DFT results

Formula & Space group & System & Functional & Specific surface energy [J m-2] \\
\hline
tetragonal CCoY(112) surface & P4$_2$/mmc & - & r2SCAN & 2.07 \\
cubic FeTiW$_2$(311) surface & Fm$\bar{3}$m & - & r2SCAN & 2.66 \\
Mn2MoC(011) surface & Cmcm, no. 63 & NM calculation & PBEsol & 3.29 \\
monoclinic Bi$_3$Co(021) surface & P2$_1$/c & - & r2SCAN+rVV10 & 0.37 \\